DFT results

Within r2SCAN meta-GGA, trigonal GeC (space group P3m1, no. 156) (-4.5% (0001) biaxial strain) is found to have a theoretical smallest direct gap of 3.621 eV.
cubic CaCl₂ (space group Fm-3m, no. 225) (fixed SrCl₂ cell) was studied in HSE06 hybrid DFT, where its theoretical band gap equals 5.8 eV. Measurements on unstrained CaCl2 (Pnnm) find a band gap of 10.5 eV (single crystal, XPS and quantum yield).